First-principles data

* SnF3Br (space group Pmmn): TM calculated smallest direct gap 2.306 eV
* trigonal NbSnPtS₆ (space group P3m1, no. 156), at 4 GPa: HSE06 calculated VBM–CBM gap 0.00 eV